Simulation summary

SevenNet-l3i5 (machine-learned potential) predicts that VFeCoGe [F-43m] has a lowest optical phonon at the zone centre (negative if imaginary) of 90.13 cm⁻¹.
DFT (r2SCAN) predicts that rubidium azide (RbN₃) [#123] has a mean electron effective mass of 0.64 electron masses.
SevenNet-0 (machine-learned potential) predicts that Ir₂LaB₂N [#139] has a volume of 13.1 Å³ per atom.
hybrid DFT (HSE06) gives ScGaK₂O₄ [#10] a mean distance from the Sc site to its 6 nearest neighbours of 2.126 Å.
SOGGA gives Fe2Ga [I4/mcm] a formation energy of 0.08 eV per atom.
hybrid DFT (HSE06) gives Al₄Co₆NbTa [#139] a density of states within about 0.4 eV of the Fermi level of 0.342 states/eV per atom.
PET-MAD-S 1.6 (machine-learned potential) predicts that PbSi₅C₆ [#157] (remark: without LO-TO splitting) has a highest zone-center phonon frequency of 900 cm⁻¹.
hybrid DFT (HSE06) gives TiSn [P63/mmc] (on the lattice of TiGe) a lowest optical phonon at the zone centre (negative if imaginary) of 164.3 cm⁻¹.
DFT (r2SCAN) predicts that InSrGeH [#156] has a hole mass (harmonic mean over directions) of 0.181 m_e.
PET-OMAD-S (machine-learned potential) gives Al₂PAs [#12] a bulk modulus of 67 GPa.
DFT (r2SCAN) gives CsCdInBr2Cl4 [C2] a formation energy of -1.55 eV per atom.
DFT (PBEsol) predicts that NbAsS [#71] (at the lattice parameters of NbPS) has a calculated band gap of 0.00 eV.
PET-OMat-S (machine-learned potential) gives RhNa₂O₂F [#164] a shear modulus (Hill average) of 54.96 GPa, a Young's modulus (Hill average) of 137.6 GPa, an elastic constant C11 of 199.7 GPa, an elastic constant C12 of 59.14 GPa, an elastic constant C13 of 49.22 GPa and an elastic constant C33 of 135.5 GPa.
DFT-LDA gives inverse perovskite InTi₃N (+4.5% [001] uniaxial strain) a volume of 14.1 Å³ per atom.
DFT (r2SCAN) gives PbCa₂Te₃ [#71] a volume of 33.5 Å³ per atom.
PET-OMat-S (machine-learned potential) gives Mo₇Ta [#139] a formation energy of -0.06 eV per atom.